formula  symmetry  case  theory  remark  defect formation energy [eV]
cubic Fe4 Ta1 Zn1  F-43m  neutral N interstitial, 24-atom cell, chemical potentials of the pure elements  r2SCAN+rVV10  -  1.12
orthorhombic Ge1 Pd1 S1  Pca2_1  neutral vacancy on the S sublattice, 24-atom cell, chemical potentials of the pure elements  LDA  doubtful: it includes the strain energy of another functional's geometry  2.67
Zr4SiC2  P21/m  neutral Si-on-C antisite, 28-atom cell, from the pure elements  PBEsol  -  1.77
orthorhombic Bi1 Li1 Sr1  Pnma  neutral vacancy on the Bi sublattice, 24-atom cell, chemical potentials of the pure elements  AM05  -  3.71
TiMnO4  P21/c  neutral Ti vacancy, 36-atom cell, from the pure elements  HSE06  doubtful: it includes the strain energy of another functional's geometry  16.97
Ta2Nb2Mn  I4/mmm  neutral Ta vacancy, 25-atom cell, from the pure elements  PET-OMat-S (machine-learned potential)  -  3.65
TiCoAl5  P4/mmm  neutral Co-on-Al antisite (11-fold site), 28-atom cell, from the pure elements  LDA  doubtful: it includes the strain energy of another functional's geometry  0.67
monoclinic Ag6 Ca5 Sr1  P2/m  neutral vacancy on the Ag sublattice (next to 6 Ag, 6 Ca and 2 Sr), 24-atom cell, chemical potentials of the pure elements  HSE06  doubtful: it includes the strain energy of another functional's geometry  0.59
Sr2OsH6  Fm-3m  neutral Os interstitial, 72-atom cell, from the pure elements  PET-OMat-S (machine-learned potential)  -  3.81
monoclinic Co1 Sb1 Sc4  C2/c  neutral Sc on the Sb site, 24-atom cell, chemical potentials of the pure elements  PBEsol  -  3.18
monoclinic Cs3 F6 Ir1  C2/m  neutral F interstitial, 30-atom cell, chemical potentials of the pure elements  PBEsol  -  -2.29
monoclinic Al1 Br1 I2  Cm  neutral vacancy on the I sublattice (2-fold site), 36-atom cell, chemical potentials of the pure elements  PET-OMat-S+D3(BJ) (machine-learned potential)  -  3.28
tetragonal Pd1 Pt1 Sn4  P4/mmm  neutral Sn on the Pt site, 24-atom cell, chemical potentials of the pure elements  PBEsol  -  2.45
trigonal ordered Rb0.5K0.5PbAs  P3m1  neutral Li interstitial, 24-atom cell, chemical potentials of the pure elements  MS1  doubtful  0.12
tetragonal Co8 Ta1  I4/mmm  neutral vacancy on the Co sublattice (next to 10 Co and 2 Ta), 27-atom simulation cell, Ta-rich chemical potentials  r2SCAN+rVV10  doubtful: it includes the strain energy of another functional's geometry  1.57
monoclinic Si8 Ta2 Ti1 V1  C2  neutral Ti on the Si site (next to 2 Si, 4 Ta and 2 V), 36-atom cell, chemical potentials of the pure elements  rev-vdW-DF2  doubtful: it includes the strain energy of another functional's geometry  -0.06
orthorhombic Ga2 Sc5 Te1  Fmmm  neutral vacancy on the Te sublattice, 32-atom cell, chemical potentials of the pure elements  r2SCAN  -  4.07
triclinic ordered In0.125Ga0.75Al0.125P  P1  neutral Al on the Ga site (site 5 of 6), 32-atom cell, chemical potentials of the pure elements  HSE06  doubtful: it includes the strain energy of another functional's geometry  -0.16
BeCu2Cl4  I-42m  neutral Cl vacancy, 35-atom cell, from the pure elements  HSE06  doubtful: it includes the strain energy of another functional's geometry  4.14
rhombohedral Al3 Ga2 N4 P1  R3m  neutral vacancy on the N sublattice (site 2 of 4), 30-atom cell, chemical potentials of the pure elements  r2SCAN  -  3.37
tetragonal Sc1 Si1 Zr1  P4/nmm  neutral Sc on the Zr site, 24-atom cell, chemical potentials of the pure elements  vdW-DF-cx  doubtful: it includes the strain energy of another functional's geometry  0.06
trigonal ordered Sr0.5Ca0.5Pt4B  P-31m  neutral Pt on the B site, 36-atom cell, chemical potentials of the pure elements  r2SCAN  -  3.42
trigonal Mg2 Sb2 Zn1  P3m1  neutral vacancy on the Zn sublattice, 45-atom cell, chemical potentials of the pure elements  MS-PBEl  doubtful: it includes the strain energy of another functional's geometry  0.61
LiRuBi2O6  P21/c  neutral Li vacancy, 40-atom cell, from the pure elements  PBEsol  not the ground state; doubtful  3.37
Ca3Au4Zn7  P-1  neutral Au vacancy (5-fold site), 28-atom cell, from the pure elements  r2SCAN  -  1.96
hexagonal Pb3 Zr5  P6_3/mcm  neutral Pb on the Zr site (5-fold site), 32-atom simulation cell, Pb-rich chemical potentials  PBEsol  -  1.30
monoclinic ordered Sc0.125In0.75Ga0.125N  Pm  neutral N interstitial, 32-atom cell, chemical potentials of the pure elements  LDA  doubtful: it includes the strain energy of another functional's geometry  1.20
hexagonal Ca1 Cu1 Sb1  P6_3/mmc  neutral vacancy on the Sb sublattice, 24-atom cell, chemical potentials of the pure elements  LDA  doubtful: it includes the strain energy of another functional's geometry  3.78
orthorhombic As2 Ga7 P1 Sb4  Imm2  neutral vacancy on the Ga sublattice (site 6 of 7), 28-atom cell, chemical potentials of the pure elements  PBEsol  doubtful  3.03
cubic Hf3 N4 Sc1  Pm-3m  neutral vacancy on the N sublattice (next to 4 Hf and 2 Sc), 32-atom cell, chemical potentials of the pure elements  LDA  doubtful: it includes the strain energy of another functional's geometry  4.57
Ta3GeN  Cmcm  neutral Ta vacancy (17-fold site), 30-atom cell, from the pure elements  r2SCAN  -  1.69
triclinic Ge6 Si1 Sn5  P1  neutral Ge on the Sn site (next to 1 Ge, 2 Si and 1 Sn), 24-atom cell, chemical potentials of the pure elements  LDA  doubtful: it includes the strain energy of another functional's geometry  0.05